formula, symmetry, system, theory, result
Cu3Ni, Pmmm, -, DFT-PBE, atomic volume 12 Å³ per atom
ordered MgS0.5Te0.5, P3m1, (11-20)-plane biaxial strain: +1.2%, DFT-PBE, unit-cell edge length a 4.343 Å; lattice parameter c 7.103 Å; ρ 3.016 g/cm3; nearest-neighbor distance averaged over all atoms 2.564 Å; shortest bond length from Te to its first coordination sphere 2.746 Å; largest Te–ligand distance in the first coordination shell 2.840 Å